First-principles data

compound & system & theory & remark & transition-state destabilisation relative to the clean surface, both energies referenced to the gas (positive = less stable) [eV] \\
\hline
reaction Ru(Me-amd)2(CO)2* + H* → Ru(Me-amd)(CO)2* + HMe-amd* on Ru(0001) precovered with 10.1 H per nm² & 1.59 nm² cell, HMe-amd: N,N'-dimethylacetamidine, Me-amd: N,N'-dimethylacetamidinate & RPBE//rev-vdW-DF2 & the search may have missed a lower arrangement of the layer; the clean surface's value is doubtful; the barrier may be too low, as DFT didn't follow the whole path; DFT didn't follow the whole path; the clean surface's cell may differ in width & 0.93 \\